Calculated properties

Q: What does rev-vdW-DF2 give for the reaction SiF* → F* + Si* on Si-terminated ZrSi2(021) (axes c < a < b)?
A: The F-Si distance in the transition state (breaking bond) is 2.22 Å, the magnitude of the transition state's imaginary frequency (rigid slab) is 147 cm-1, the net Bader charge on the adsorbate in the transition state is -0.63 e and the zero-point correction to the forward barrier is -0.03 eV.